DFT results

Within r2SCAN+U+rVV10, CoWO3(SeO4) (Cm, no. 8) is found to have an atomic volume of 13.8 Å^3/atom.